Computed values

CN bound to the C face of β-SiC(111) was studied in our DFT code (LDA), where its grafting energy equals 0.692 eV per site, its ionisation potential equals 11.5 eV and its electron affinity equals 10.2 eV. Ge(111) with coverages θ_H = 2/3 and θ_Br = 1/3 at strain ε = −1.5% was studied in VASP (PBE), where its grafting energy equals -0.251 eV per site, its ionisation potential equals 4.84 eV and its electron affinity equals 4.76 eV. ⅔ H + ⅓ Br on Si(111) at −2% strain was studied in VASP (PBE), where its grafting energy equals -0.245 eV per site, its ionisation potential equals 4.93 eV and its electron affinity equals 4.56 eV. Within DFT (PBEsol), the −3% strained C-terminated 3C-SiC(111) surface functionalized with ⅔ CN and ⅓ P is found to have a grafting energy of 0.415 eV per site. Within VASP (PBE), the Si-polar 3C-SiC(111) surface with 2/3 ML of F and 1/3 ML of H at a strain of +2% is found to have a grafting energy of -0.779 eV per site and an ionisation potential of 7.40 eV. diamond (111) with mixed Cl/F/H termination (1/3 ML each) under +3% strain was studied in our DFT code (LDA), where its grafting energy equals 0.705 eV per site, its ionisation potential equals 6.31 eV and its electron affinity equals 2.39 eV. Within VASP (PBE), the 1:1:1 Br/CN/F-terminated Si(111) surface (ε = −2%) is found to have a grafting energy of -0.488 eV per site, an ionisation potential of 6.85 eV and an electron affinity of 6.49 eV.